{"formula": "alpha-quartz silicon dioxide", "case": "V(Si)-H(i) associate, net spin moment: 1 μB for charge 0, 0 μB for charge -1, metastable defect configuration for charge -1", "xc": "HSE06", "remark": "such energies were too low in their lab check", "photon energy of vertical emission on electron capture at charge 0, if radiative [eV]": 1.53, "vertical photoionisation energy for electron release from charge state -1 [eV]": 5.92, "vertical transition energy for radiative hole capture, initial charge state -1 [eV]": 1.90, "E_abs for hole photoemission to the valence band from q = 0 (vertical) [eV]": 6.30}
{"formula": "monoclinic zirconium oxide", "case": "Au(Zr), net spin moment: 1 μB for charge -2, 0 μB for charge -3, metastable defect configuration for charge -2", "xc": "HSE06", "remark": "it has rearranged away from the named sites; such energies were too low in their lab check", "photon energy of vertical emission on electron capture at charge -2, if radiative [eV]": 0.65, "vertical photoionisation energy for electron release from charge state -3 [eV]": 3.98}
{"formula": "monoclinic hafnium dioxide", "sg": "P2_1/c, monoclinic", "case": "In(Hf)-H(i) associate, net spin moment: 1 μB for charge -1, 0 μB for charge -2, metastable defect configuration for charge -1", "xc": "HISS", "remark": "one charge is never the lowest (negative U); the pair isn't bound at some charges; such values missed their lab check", "photon energy of vertical emission on electron capture at charge -1, if radiative [eV]": 0.77, "vertical photoionisation energy for electron release from charge state -2 [eV]": 4.95}
{"formula": "β-Ga2O3", "sg": "C2/m", "case": "vanadium (V, which isn't a vacancy) on Ga's site, on the Ga site with 4 O neighbours at a mean 1.84 Å, net spin 0 μB at charge +2 and 1 μB at charge +1, in a metastable form at charge +1", "xc": "DD-r2SCAN", "remark": "the host also self-traps holes; such values missed their lab check", "vertical transition energy for radiative hole capture, initial charge state +1 [eV]": 0.99, "E_abs for hole photoemission to the valence band from q = +2 (vertical) [eV]": 3.77}
{"formula": "wurtzite zinc(II) oxide", "sg": "P6_3mc, hexagonal", "case": "P(O), spin state with total moment 1 μB for defect charge +6 and 0 μB for defect charge +5", "xc": "HISS", "remark": "it has rearranged away from the named sites; the same atoms are lower as another defect; an unsure charge correction; such values missed their lab check", "photon energy of vertical emission on electron capture at charge +6, if radiative [eV]": 1.71, "E_abs for hole photoemission to the valence band from q = +6 (vertical) [eV]": 1.76}
{"formula": "silicon-I", "case": "O(Si), spin state with total moment 1 μB for defect charge +1 and 0 μB for defect charge 0", "xc": "r2SCAN", "remark": "it has rearranged away from the named sites; a lower electronic state was found; one charge would lose its carrier to a band; such energies were too low in their lab check", "photon energy of vertical emission on electron capture at charge +1, if radiative [eV]": 0.63, "E_abs for hole photoemission to the valence band from q = +1 (vertical) [eV]": 0.14}
{"formula": "zinc-blende InP", "sg": "F-43m", "case": "Sb on In's site, net spin 0 μB at charge +2 and 1 μB at charge +1", "xc": "r2SCAN", "remark": "such energies were too low in their lab check", "photon energy of vertical emission on electron capture at charge +2, if radiative [eV]": 0.22, "vertical photoionisation energy for electron release from charge state +1 [eV]": 0.73, "vertical transition energy for radiative hole capture, initial charge state +1 [eV]": 0.30, "E_abs for hole photoemission to the valence band from q = +2 (vertical) [eV]": 0.81}
{"formula": "2H-tungsten disulphide", "sg": "P6_3/mmc, hexagonal", "case": "H(i), spin state with total moment 1 μB for defect charge 0 and 0 μB for defect charge -1", "xc": "HISS", "remark": "such values missed their lab check", "photon energy of vertical emission on electron capture at charge 0, if radiative [eV]": 0.20, "vertical photoionisation energy for electron release from charge state -1 [eV]": 0.47, "vertical transition energy for radiative hole capture, initial charge state -1 [eV]": 1.18, "E_abs for hole photoemission to the valence band from q = 0 (vertical) [eV]": 1.44}
{"formula": "c-boron nitride", "case": "N(i), spin state with total moment 1 μB for defect charge 0 and 0 μB for defect charge -1", "xc": "HISS", "remark": "such values missed their lab check", "photon energy of vertical emission on electron capture at charge 0, if radiative [eV]": 2.17, "vertical photoionisation energy for electron release from charge state -1 [eV]": 3.61, "vertical transition energy for radiative hole capture, initial charge state -1 [eV]": 3.05, "E_abs for hole photoemission to the valence band from q = 0 (vertical) [eV]": 4.49}
{"formula": "α-Al2O3", "sg": "R-3c", "case": "As on O's site, net spin 1 μB at charge 0 and 0 μB at charge -1", "xc": "r2SCAN", "remark": "such energies were too low in their lab check", "photon energy of vertical emission on electron capture at charge 0, if radiative [eV]": 2.08, "vertical photoionisation energy for electron release from charge state -1 [eV]": 4.37, "vertical transition energy for radiative hole capture, initial charge state -1 [eV]": 2.78, "E_abs for hole photoemission to the valence band from q = 0 (vertical) [eV]": 5.07}
{"formula": "anatase titania", "sg": "I4_1/amd, tetragonal", "case": "Fe(Ti), spin state with total moment 3 μB for defect charge +1 and 4 μB for defect charge 0", "xc": "r2SCAN", "remark": "the same atoms are lower as another defect; the host also self-traps holes; such energies were too low in their lab check", "vertical transition energy for radiative hole capture, initial charge state 0 [eV]": 0.09, "E_abs for hole photoemission to the valence band from q = +1 (vertical) [eV]": 1.84}
{"formula": "HZO", "sg": "Pc, monoclinic", "case": "Ta(Hf)-H(i) associate, net spin moment: 0 μB for charge 0, 1 μB for charge -1, metastable defect configuration for charge -1", "xc": "HISS", "remark": "the host also self-traps holes; such values missed their lab check", "vertical transition energy for radiative hole capture, initial charge state -1 [eV]": 4.38, "E_abs for hole photoemission to the valence band from q = 0 (vertical) [eV]": 6.32}